First-principles data

formula; space group; system; functional; remark; result
Y2IrNi; Fm-3m; (110) surface, slab thickness = 11.9 Å; BLYP; -; DOS within ~0.2 eV of E_F 0.577 states/eV per atom
ordered Zn0.75Cd0.25O2; R-3; -; r2SCAN; doubtful: it includes the strain energy of another functional's geometry; energy relative to the composition-weighted average of ZnO2 and CdO2 in their Pa-3 forms 18.62 meV atom⁻¹
RhGe4; P3121; (10-10) surface, 14.3 Å film; PET-OMat-S (machine-learned potential); -; E_surf 0.9 J m-2
VSnO4; Cmmm; -; PBEsol+SOC; -; net magnetic moment μ 0.2 μB/atom
MgVI4; P2/m; -; HSE06+D3; -; net magnetic moment μ 0.5 μB/atom
TiNiSi4; C2/m; neutral Ni-site vacancy, supercell size: 36 atoms, reference: pure elements; BEEF-vdW; doubtful: it includes the strain energy of another functional's geometry; energy of formation 1.8 eV
beta-NbPt3; -; substitutional Cd impurity at the Nb site (site 2 of 2), 1 out of 8; GAM; -; substitution energy 1.5 eV
Ti2Au3; P4/nmm; (100) surface, slab thickness = 6.7 Å; r2SCAN; doubtful: it includes the strain energy of another functional's geometry; E_surf 1.9 J m-2